DFT results

Calculations on the barium calcium uranium oxide Ba4CaU3O12 (space group C2/m, monoclinic) with r²SCAN+U shifted to the HSE06 gap yield a n at 589 nm along the indicatrix axis 18° from the crystallographic c axis of 2.09, a n (E ∥ b, λ = 589 nm) of 2.10 and a refractive index at 589 nm for light polarized at 18° to a of 2.15.
Calculations on the copper magnesium chromium sulfide Cu2MgCr4S8 (space group R-3m, rhombohedral) with r²SCAN shifted to the HSE06 gap yield a no(589 nm) of 3.53 and a RI at 589 nm (along c) of 3.65.